First-principles data

crystal	space group	case	theory	remark	result
H₃O⁺-assisted cleavage of the Si–N bond of Si(NHSiH₃)(NH₂)₂-NH₂ (a Si3N4 model cluster) by H₃PO₄ in water	-	second alternative pathway (not the lowest found), associative, +3 explicit H2O, 1 M etchant preassociated	LC-ωPBE-D3(BJ)/SMD//B3LYP-D4	this method missed its lab check; ωB97M-V's Si-N barriers are far below those from measured etch rates	Gibbs free energy barrier at 25 °C (largest rise from the reactants or any preceding minimum) 50.3 kJ mol⁻¹
m-hafnium(IV) oxide	-	magnesium–tin complex (Mg_Hf–Sn_Hf), charge -2, atom: Sn with 7 O at 2.05 to 2.47 Å, part of the defect	DFT-r2SCAN	-	net Bader charge on Sn in the ground state 2.56 e
F/NH-terminated a-Si₃N₄ (4.3 F/nm², 4.3 NH/nm²)	-	etch step (*N)2(*NH)SiF + HF(g) + H2O(g) → (*N)(*NH)SiF2 + *NH + H2O(g) (HF breaking the Si-N back bond (to *N), with H2O as the proton's relay), Si site with initial bond lengths Si-F 1.59 Å and Si-N 1.69, 1.80, 1.84 Å, breaking the 1.80 Å bond, 1.16 nm² cell	transition-state theory on rev-vdW-DF2//r2SCAN+rVV10	r2SCAN+rVV10 missed its lab check on barriers; a lower path may exist; its edge-sharing tetrahedra may be unusually reactive; one patch of a glass that a learned potential made; one site of one small amorphous model; the surface is metastable, as it has a lower form	decadic logarithm of the barrier-crossing rate constant in s⁻¹ from the adsorbed state at 25 °C -7.8; decadic logarithm of the barrier-crossing rate constant in s⁻¹ from the adsorbed state at 250 °C 0.4; decadic logarithm of the barrier-crossing rate constant in s⁻¹ from the adsorbed state at 600 °C 4.8
interstitial H near the interface of HfO2 on In-terminated InAs(001)	-	2.1 Å into the InAs from interface 1, the upper cation-terminated (001) face of InAs against HfO2, bonded to 1 As at charge +1, bonded to 1 In at charge -1, Fermi level at the VBM of InAs, against H2 molecules	DFT-r2SCAN	one site in one model; not checked against measurements	E^f (q = +1) 0.19 eV; E^f (q = 0) 1.06 eV; E^f (q = -1) 1.72 eV
TaN (tantalum(III) nitride)	P6̄2m, no. 189	vacancy-mediated molybdenum diffusion, occupying the Ta lattice site, associated with a missing Ta atom	RPBE on r2SCAN geometries	not checked against measurements; may not be converged with the cell's size	binding energy of the solute–vacancy pair (positive values mean binding) 0.35 eV
bare Mo(110)	-	gain peak (mostly the symmetric C-H stretch of CH2 bonded to C and Ru) in the infrared difference spectrum (after less before, reacting groups only, field normal to the surface, 20 cm-1 line width) of the step Ru(dmbd)(CO)3 → Ru(dmbd)(CO)2* + CO* (dmbd = 2,3-dimethylbutadiene), 1.1 nm² cell	r2SCAN+rVV10	not checked against measurements; the product may have lower forms	IR intensity gain per cell, expressed as a single line of equal peak height 4.9 km/mol
wurtzite AlN with Zn on 16.7% of the cation sites and Ti on 16.7% of the cation sites	-	(0001) film at +1% biaxial strain, one quasi-random Al32Zn8Ti8N48 cell, uniform polarization reversal through the layered hexagonal structure	DFT (LDA)	not checked against measurements	energy barrier to polarisation reversal, ΔE_b 228.5 meV per formula unit; reaction energy of polarization switching, E_final − E_initial, without dopant rearrangement -2.6 meV per formula unit; half the switched polarization along c 124.2 μC cm⁻²
gaseous TaF5(NCMe)	-	name: (acetonitrile)pentafluorotantalum	B2GP-PLYP-D3(BJ)//ωB97X-D3(BJ)	not checked against measurements; the ion may have a lower form	adiabatic electron affinity 1.08 eV
clean ZrN(100)	-	ordered monolayer of the thiol C8H18S (R-SH → RS* + ½ H2, R = octyl), packing density 3.18 molecules/nm², 1 per supercell	optB88-vdW on rev-vdW-DF2 geometries	this kind of calculation missed its lab check; such changes were mostly too negative; noisy by about 0.05 eV	ΔΦ 0.90 eV
single Cl-for-O substitution in amorphous-phase In₂O₃	-	-	HSE06 (relaxed in HSE06)	a learned potential made the glass; not checked against measurements; a lower hop is often missed; one hop doesn't show how mobile it is	site-to-site standard deviation of the lowest single-hop migration barrier of Cl in charge state +1 0.33 eV
cubic boron nitride	-	magnesium–sulfur complex (Mg_B–S_N), charge 0, atom: B with 3 N at 1.54 to 1.55 Å and 1 S at 1.78 Å, 1.8 Å from the defect	HSE06 ΔSCF on r2SCAN geometries	such values missed their lab check, which had only other elements	ΔBE(B 1s) vs. defect-free bulk -0.27 eV
the reaction AlHI* → AlH* + I* on Al-terminated D023-ZrAl3(110)	-	-	rev-vdW-DF2	-	stretched Al-I bond length in the TS geometry (bond breaking) 2.97 Å; rigid-slab imaginary frequency at the first-order saddle point, given as a positive number 17 cm^-1; net Bader charge of the adsorbate at the transition state -0.64 e; zero-point energy correction to the forward activation energy -0.03 eV